Calculated properties

crystal  space group  system  method  remark  result  observed
threefold vacancy in HfO2 at Δμ(O) = −2 eV  -  -  VASP (PBEsol, Makov-Payne)  Fermi level 2 eV below the conduction edge  formation energy of the defect 2.81 eV  -
Rb3Au3Sb2  R-3m  (0001) surface  HSE06, with the vacuum from r2SCAN+rVV10  -  ionization energy of the lowest-energy surface (HSE06) 3.10 eV; electron affinity χ calculated with HSE06 1.55 eV  -
Zn2GeO4  I-42d  -  DFT-r2SCAN  -  mass density 5.27 g/cm3; energy relative to competing phases 17 meV per atom; cohesive energy per atom 4.33 eV per atom  Zn2GeO4 (hexagonal, R-3): density = 4.82 g/cm³
Ge-doped Si(001) with +2% applied strain in Br ambient (Δμ_Br = −0.31 eV)  -  -  DFT-r2SCAN  -  surface energy per unit area 0.613 J m⁻²; distance to the nearest phase boundary 0.77 eV; segregation energy E_seg -0.0324 eV  -
Ba5Al4Si4H6  R3m  -  r2SCAN+rVV10  -  volume 21 Å³ per atom  -
Pb8Zn3F22  Pc  -  DFT-r2SCAN  -  ΔEf -2.6 eV per atom  -
HgBeO2  P4_2/mmc  -  DFT-HSE06  -  calculated electronic band gap 1.9 eV  -
Y2Co3Ru2B4  Fmmm  (010) surface  RPBE  -  RPBE activation energy for N2* dissociation 1.62 eV; adsorption energy of intact N2 (RPBE) -1.64 eV; RPBE energy of N2 fragments coadsorbed on neighboring sites -1.05 eV  -
Yb3GeO  Pnma  (121) surface  r2SCAN+rVV10  -  E_surf 1.2 J m⁻²  -
TiO2  I-42d  -  r2SCAN+rVV10  -  electron effective mass for density of states calculations 1.78 m_e; minimum directional electron effective mass 1.17 m_e; effective electron mass mn* in the direction of largest mass 1.40 m_e; splitting between the lowest and next conduction bands at the conduction band minimum 0.31 eV; m*_DOS,h 8.07 m_e; minimum eigenvalue of the hole effective-mass tensor 1.94 m_e  TiO2 (anatase, I41/amd): electron mass = 1 m_e (smallest effective mass, slightly oxygen-deficient), hole mass = 0.8 m_e (298 K)
LiAlSiO4  I2_12_12_1  -  DFT-r2SCAN  -  ΔEf -3.0 eV per atom  LiAlSiO4 (eucryptite): formation enthalpy = -2115 kJ/mol (298 K)
LaRhSb  Pnma  -  DFT-r2SCAN  -  ΔEf -1.1 eV per atom  -